DFT results

Q: What does DFT (PBEsol) give for Nb4PdPt3Ge4 [Pm]?
A: The polycrystalline longitudinal sound velocity is 5.043 km s⁻¹, the aggregate shear-wave velocity VS is 2.407 km s⁻¹ and the θD^el is 321.9 K.

Q: What does r2SCAN meta-GGA give for a phosphorus-for-tellurium substitution (P_Te) (next to 1 Cd and 3 Hg) in Cd3HgS2Te2 [R3m] (1-in-8 replacement)?
A: The substitutional energy is 0.90 eV.